Simulation summary

According to PBE0-D3(BJ)/SMD//B3LYP-D4, the Si-H oxidation step for SiGe in aqueous PAA (peracetic acid) modeled with the Si(GeH3)3-H cluster (alternative path (not the lowest found) via multi-step oxidation, 3 extra explicit waters, 1 M etchant) (remark: this method missed its lab check) has a ΔG‡ at 25 °C (maximum rise in G from the reactants or any prior minimum) of 125.5 kJ mol⁻¹.
According to ωB97M-V/SMD//B3LYP-D4, the cleavage of the B–O bond in the borosilicate glass model cluster BF2–OSi(OH)3 by aqueous F⁻ (with 3 extra explicit water molecules and 1 M etchant, via an associative route) (remark: this method missed its lab check; the vibrations don't confirm a saddle) has a ΔG‡ at 25 °C (maximum rise in G from the reactants or any prior on- or off-path minimum) of 96.6 kJ mol⁻¹, a base-10 logarithm of the per-bond Eyring rate in s⁻¹ at 25 °C and an etchant concentration of 1 mol L⁻¹ of -4.1 and a log_10 of the per-bond second-order Eyring rate constant (M⁻¹ s⁻¹) at 25 °C in the dilute limit of 9.3.